First-principles data

formula; symmetry; theory; result
α-ZrI2; -; r²SCAN+rVV10 shifted to the HSE06 gap; "n(0) 3.42; clamped-ion dielectric permittivity ε(∞) 11.7; refractive index at 589 nm 3.05; long-wavelength Δn 1.816; birefringence (λ = 589 nm) 0.911; photon energy at which the direct absorption coefficient reaches 1 μm⁻¹ 0.85 eV"
rhombohedral Mg2AlVO6; R3; r2SCAN meta-GGA; cell volume per atom 9.5 Å3/atom